DFT results

When NiCsO2 in #227 is calculated with r²SCAN+U, the formation energy is -1.1 eV per atom.
We ran DFT-r2SCAN on vacancy-ordered double perovskite Rb2ZrCl6 in Fm-3m and found that its formation energy is -2.3 eV per atom.
We ran DFT-r2SCAN on cubic perovskite Rh3ScB and found that its formation energy is -0.8 eV per atom.
When Zn2Cu2Ca3P4 in #164 is calculated with DFT-PBE, the formation energy is -0.8 eV per atom.